crystal & space group & system & theory & remark & ²⁵Mg principal hyperfine coupling constant of smallest magnitude [MHz] & ²⁵Mg principal hyperfine coupling constant of intermediate magnitude [MHz] & ²⁵Mg principal hyperfine coupling constant of largest magnitude [MHz] \\
\hline
magnesium oxide & Fm-3m & O vacancy (VO), charge +1, spin 1/2, about Oh symmetry, nucleus: Mg with 6 O at 2.09 to 2.14 Å, 2.91 Å from the atom with the most spin, mean of 24 alike & DFT-HSE06 & the isotropic part lacks core polarization & -0.35 & -0.37 & -0.51 \\